Computed values

crystal	space group	case	method	mean bond length at the Si site for 5-fold coordination [Å]
Zn2Ni2SrBaSi2Ge2	C222, orthorhombic	superlattice, 1/1 stacking	r²SCAN	2.426